Q: What does r2SCAN+rVV10 give for Tl2BiGaI6 (R3)?
A: The field gradient Vzz (Bi) is 0.72 ×10²¹ V/m², the field gradient's asymmetry (Bi) is 0.00, the quadrupole coupling size (Bi) is 7.32 MHz, the highest NQR line (Bi) is 1.22 MHz, the field gradient Vzz (Ga) is 0.38 ×10²¹ V/m² and the field gradient's asymmetry (Ga) is 0.00.